First-principles data

crystal, experiment, functional, remark, result
Cr (110) on a LiYF4 (112) substrate, -, r²SCAN+rVV10 with HSE06 band edges, -, electron barrier 3.65 eV
4H-SiC covered by Sc0.8Ba0.2O1.4, -, r²SCAN with hybrid band edges, a learned potential made the glass; this method failed a lab check: barrier for electrons, electron barrier 0.552 eV
Mo3Si/BeTe (001) Schottky contact, -, r²SCAN with HSE06 band edges, this method failed a lab check: a barrier's change between two contacts on one III–V crystal; this method failed a lab check: a barrier's change between two nitrides or other such compounds on Si or Ge, electron barrier 1.94 eV; hole barrier 0.47 eV
Pb (001) on a tetragonal zirconia-type HfO2 (101) substrate, -, r²SCAN+rVV10 with HSE06 band edges, -, electron barrier 2.16 eV
amorphous LuTaO4 on Ge, -, r²SCAN with hybrid band edges, a learned potential made the glass; this method failed its lab check, electron barrier 2.409 eV; hole barrier 2.942 eV
Mo2C/InAlAs2 (001) Schottky contact, -, r²SCAN with HSE06 band edges, this method failed a lab check: a barrier's change between two contacts on one III–V crystal; this method failed a lab check: a barrier's change between two nitrides or other such compounds on Si or Ge, electron barrier 0.58 eV; hole barrier 0.78 eV
amorphous Sc0.7Y0.3O1.5 on 4H-SiC, -, r²SCAN with hybrid band edges, a learned potential made the glass; this method failed a lab check: barrier for electrons, electron barrier 0.437 eV
Ni(001) on LaScO3(001) (orthorhombic perovskite structure), -, r²SCAN+rVV10 with HSE06 band edges, -, electron barrier 2.28 eV
Ru/GaSb (110) Schottky contact, -, r²SCAN with HSE06 band edges, this method failed a lab check: a barrier's change between two contacts on one III–V crystal; this method failed a lab check: a barrier's change between two nitrides or other such compounds on Si or Ge, electron barrier 0.27 eV; hole barrier 0.26 eV
Yb3Ge5/AlGaN2 (10-10) Schottky contact, -, r²SCAN with HSE06 band edges, this method failed its lab check, electron barrier 1.45 eV; hole barrier 2.73 eV
hexagonal La10Si8O3 (10-10) on a monoclinic ZnV2O6 (10-1) substrate, -, r²SCAN+rVV10 with HSE06 band edges, this method failed a lab check: a barrier's change between two metals on one substrate, electron barrier 0.39 eV; hole barrier 3.20 eV
cubic RuAl (100) on a cubic Cs2TeBr6 (100) substrate, -, r²SCAN+rVV10 with HSE06 band edges, this method failed a lab check: a barrier's change between two metals on one substrate, electron barrier 0.78 eV; hole barrier 1.66 eV
Ni (111) on a tetragonal zirconia-type HfO2 (001) substrate, "Ni on HfO2: Schottky barrier for electrons 3.4 eV (ALD film on (100) Si, internal photoemission)", r²SCAN+rVV10 with HSE06 band edges, -, electron barrier 2.00 eV
W/AlGaN2 (10-10) Schottky contact, -, r²SCAN with HSE06 band edges, this method failed its lab check, electron barrier 1.84 eV; hole barrier 2.35 eV
orthorhombic Cu2GeTe3 (010) on a monoclinic TiS3 (001) substrate, -, r²SCAN+rVV10 with HSE06 band edges, this method failed a lab check: a barrier's change between two metals on one substrate, electron barrier 0.30 eV; hole barrier 0.78 eV
Hf2Au/c-BN (001) Schottky contact, -, r²SCAN with HSE06 band edges, this method failed its lab check, electron barrier 2.71 eV; hole barrier 3.07 eV
Pt7Cu/Ge (111) Schottky contact, -, r²SCAN with HSE06 band edges, this method failed its lab check, electron barrier 0.68 eV; hole barrier -0.02 eV
fcc Rh (100) on a monoclinic NdSe2 (100) substrate, -, r²SCAN+rVV10 with HSE06 band edges, this method failed a lab check: a barrier's change between two metals on one substrate; 4f levels left out, electron barrier -0.04 eV; hole barrier 0.48 eV
TiPt8 on CdTe(110), -, r²SCAN with HSE06 band edges, this method failed its lab check, electron barrier -0.07 eV; hole barrier 1.31 eV
orthorhombic NbB (010) on a Ruddlesden-Popper Ba2ZrS4 (001) substrate, -, r²SCAN+rVV10 with HSE06 band edges, this method failed a lab check: a barrier's change between two metals on one substrate, electron barrier -0.59 eV; hole barrier 1.95 eV
hexagonal Ti2AlC (0001) on a trigonal Si3N4 (10-10) substrate, -, r²SCAN+rVV10 with HSE06 band edges, this method failed a lab check: a barrier's change between two metals on one substrate, electron barrier 3.64 eV; hole barrier 2.51 eV
Ag (111)/monolayer ZrS3, -, r²SCAN+rVV10 with HSE06 band edges, "this method failed a lab check: a barrier's change between two contacts, against spectra", electron barrier 0.046 eV; hole barrier 1.977 eV
L10 MnPt (001) on an orthorhombic RuP2 (101) substrate, -, r²SCAN+rVV10 with HSE06 band edges, this method failed a lab check: a barrier's change between two metals on one substrate, electron barrier 0.22 eV; hole barrier 0.83 eV
Ag (001) on an Y2Si2O7 (110) substrate, -, r²SCAN+rVV10 with HSE06 band edges, -, electron barrier 2.49 eV